HSE03 predicts that the (001) surface of Sc2Ge [P4/nmm] (14.8 Å film) has a density of states within about 0.2 eV of the Fermi energy of 0.342 states/eV per atom.

vdW-DF2 predicts that the (010) surface of La3Ni4Ga2 [C2/m] (4.2 Å film) has a density of states within about 0.2 eV of the Fermi energy of 0.841 states/eV per atom.

HSEsol predicts that Ba3Mg4La [P4/mmm, No. 123] has a density of states within about 0.2 eV of the Fermi energy of 0.692 states/eV per atom.

r2SCAN predicts that the (100) face of Sc2ZrO [Cmmm, No. 65] (t_film = 4.8 Å) has a density of states within about 0.2 eV of the Fermi energy of 1.134 states/eV per atom.

PBEsol gives the (100) face of MgInAl [P4/nmm, No. 129] (t_film = 10.8 Å) a density of states within about 0.2 eV of the Fermi energy of 0.540 states/eV per atom.

r2SCAN gives the (001) face of Pd6NiIn5 [Immm, No. 71] (t_film = 12.9 Å) a density of states within about 0.2 eV of the Fermi energy of 0.460 states/eV per atom.

HSE12s predicts that the (11-20) face of ZrV3C4 [R-3m, No. 166] (t_film = 6.0 Å) has a density of states within about 0.2 eV of the Fermi energy of 0.348 states/eV per atom.

vdW-DF-C09 predicts that La2Ni2Ga [C2/c, No. 15] has a density of states within about 0.2 eV of the Fermi energy of 0.718 states/eV per atom.